Task: estimate the DFT-r2SCAN result for SrGe₂P₂ (space group P4₂mc) (T/K = 600).
Answer: frequency below which heat is carried in 100 nm grains (50%) 41 cm-1 and frequency below which heat is carried in 100 nm grains (90%) 138 cm-1

Q: What does DFT-r2SCAN give for Mn₂TiS₄ (space group Imma) (T/K = 300)?
A: The frequency below which heat is carried in 100 nm grains (50%) is 52 cm-1 and the frequency below which heat is carried in 100 nm grains (90%) is 153 cm-1.

Task: estimate the DFT-r2SCAN result for PtSe (space group P4₂/mmc) (T/K = 600).
Answer: frequency below which heat is carried in 100 nm grains (50%) 60 cm-1 and frequency below which heat is carried in 100 nm grains (90%) 123 cm-1

Task: estimate the r²SCAN+U result for Ca₅Mn₄O₉ (space group Cm) (T/K = 300).
Answer: frequency below which heat is carried in 100 nm grains (50%) 81 cm-1 and frequency below which heat is carried in 100 nm grains (90%) 305 cm-1